First-principles data

Task: estimate the rev-vdW-DF2 result for subsurface interstitial P under the Si-terminated C49-TiSi2(021) surface (axes a < c < b, 1.2 P atoms/nm², most stable site 2.37 to 4.73 Å deep) (remark: this method missed its lab check on pure metals; the real surface would probably be partly covered by its own adatoms; metastable, as a structure with a displaced host atom lies over 1 eV lower).
Answer: formation energy of absorbed P from gas-phase PH₃ with 3/2 H₂(g) as by-product (negative means exothermic) 4.22 eV and energy referenced to phosphorus adsorbed on the surface 5.48 eV